Computed values

## bare TiN(100), reaction Ru(tmm)(CO)3 → Ru(tmm)(CO)2* + CO* (Ru(tmm)(CO)3 = tricarbonyl(trimethylenemethane)ruthenium) at a full inhibitor layer of hexanethiol (bound by HexSH → C6H13S* + ½ H2; 5.6 per nm²), 1.78 nm² cell
rev-vdW-DF2//r2SCAN+rVV10 results
remark: not checked against measurements; from a constrained structure, not a true saddle; other bonds change too
saddle-point energy relative to the isolated reactants: 7.11 eV
ΔETS, inhibited minus uninhibited surface, each at its best site: 7.41 eV

## clean W(110), reaction SiH2(NEt2)2 → SiH(NEt2)2* + H* (SiH2(NEt2)2 = bis(diethylamino)silane) at a full inhibitor layer of aniline (bound by aniline → C6H6N* + ½ H2; 2.0 per nm²), 1.48 nm² periodic slab model
rev-vdW-DF2//r2SCAN+rVV10 results
remark: not checked against measurements; from a constrained structure, not a true saddle
saddle-point energy relative to the isolated reactants: -1.83 eV
ΔETS, inhibited minus uninhibited surface, each at its best site: 1.57 eV

## amorphous SiO2 of low density, reaction Si-O + H2O → Si-OH + H-O of one molecule with one Si-O bond, at one 1.63 Å bond picked for a low transition state, with the attacked Si bonded to 4 O, and the leaving O to 2 Si at an angle of 125° to the bond
PBE0-D3(BJ) on r2SCAN+rVV10 geometries results
remark: barely checked against measurements; the glass is a bond-switching model; probably about 0.2 eV too low, to judge by coupled cluster on molecules
transition-state energy relative to the gas-phase molecule and pristine glass: 0.49 eV
energy barrier relative to the most stable pre-reaction complex at the bond: 0.96 eV

## amorphous Si3N4 with 4.3 NH2 and 4.3 NH per nm², reaction [CHO2]* + Mo(CO)6 → [CHO2]Mo(CO)5* + CO at a full inhibitor layer of HCOOH (bound by HCOOH + NH2* → CHO2* + NH3; 4.3 per nm²), less one molecule per cell,, 1.16 nm² cell
HSE06-D3(BJ)//r2SCAN+rVV10 results
remark: not checked against measurements; its edge-sharing tetrahedra may be unusually reactive; one patch of a glass that a learned potential made; the slab has a lower form
saddle-point energy relative to the isolated reactants: 0.61 eV
ΔE‡ (from the adsorbed state): 1.30 eV
reaction energy from the separated reactants to the adsorbed products: -0.04 eV
E(separated products) − E(separated reactants): 0.21 eV

## amorphous HfO2 with 6.7 OH per nm², reaction [C6H6N]* + HfI4 → I* + [C6H6N]HfI3 at a full inhibitor layer of aniline (bound by aniline + OH* → C6H6N* + H2O; 4.2 per nm²), less one molecule per cell,, 1.19 nm² cell
optB88-vdW//r2SCAN+rVV10 results
remark: not checked against measurements; from a constrained structure, not a true saddle; one patch of a glass that a learned potential made; the constraint may raise the top
saddle-point energy relative to the isolated reactants: 0.05 eV
ΔE‡ (from the adsorbed state): 0.93 eV

## amorphous Al2O3 with 7.2 OH per nm², reaction O-[C4H12NSi]* + Hf(NMe2)4 → O-Hf(NMe2)3* + [C4H12NSi]NMe2 (Hf(NMe2)4 = tetrakis(dimethylamido)hafnium) at a full inhibitor layer of bis(dimethylamino)dimethylsilane (bound by SiMe2(NMe2)2 + H* → SiC4H12N* + C2H7N; 1.8 per nm²), 1.11 nm² cell
optB88-vdW//r2SCAN+rVV10 results
remark: not checked against measurements; from a constrained structure, not a true saddle; one patch of a glass that a learned potential made; the slab has a lower form
saddle-point energy relative to the isolated reactants: 1.33 eV
ΔE‡ (from the adsorbed state): 2.18 eV

## clean Ru(0001), reaction RuO4 → RuO3* + O* at a full inhibitor layer of ethanethiol (bound by EtSH → C2H5S* + ½ H2; 6.3 per nm²), less one molecule per cell,, 1.57 nm² periodic slab model
r2SCAN+rVV10 results
remark: not checked against measurements; an unconfirmed saddle; the inhibitors move aside, over an unknown barrier
saddle-point energy relative to the isolated reactants: -2.95 eV
ΔE‡ (from the adsorbed state): 0.37 eV
ΔETS, inhibited minus uninhibited surface, each at its best site: 2.32 eV